When LaHf₂Cu₃In₆ (space group No. 12) is calculated with HSE06 hybrid DFT, the density of states within about 0.4 eV of the Fermi level is 0.359 states/eV per atom.

When Sc₂CuAl₃ (space group No. 187) is calculated with HSE06 hybrid DFT, the calculated band gap is 0.00 eV.

We ran GGA-PBEsol on Ga₂SeSTe (space group No. 9) and found that its mean electron effective mass is 0.35 electron masses.

When Cs₃RbN₆Cl₂ (space group No. 75) is calculated with HSE06 hybrid DFT, the calculated smallest direct gap is 5.276 eV.